DFT results

Within WC, TaRh3 [#194] is found to have a calculated electronic band gap of 0.00 eV.
Within PET-OMat-S (machine-learned potential), Pt4PdNi5 [#123] is found to have a V/N of 13.3 Å3/atom.
Within M05, ordered Cd0.2Zn0.8S0.4Se0.6 [#160] is found to have a calculated smallest valence-to-conduction band gap at the same k-point of 3.319 eV.
NbS2 [#166] (+2.4% biaxial strain parallel to (0001), zero out-of-plane strain) was studied in r2SCAN+D3(BJ), where its density of electronic states g(E) within roughly 0.2 eV on either side of the Fermi level equals 0.684 states/eV per atom, its mean carrier speed at the Fermi energy equals 4.141 10⁵ m/s, its strain-induced change in total energy equals 13.61 meV per atom and its mean in-plane stress σ_∥ (positive = tensile) equals 4.308 GPa.
4H-SiC [P63mc] (started as P63mc) was studied in PBEsol+D3(BJ), where its ΔH_f equals -0.31 eV/atom. When it is measured, the formation enthalpy is -66.6 kJ/mol (4H).
Within rev-vdW-DF2, MgTe [#166] is found to have a conduction-band effective mass of 0.17 m_e.
Hg2Al2SeTe3 [C2] was studied in r²SCAN, where its ΔH_f equals -0.30 eV/atom.
Ni5Ag3In4 [#156] was studied in r2SCAN-L, where its ΔH_f equals 0.05 eV/atom.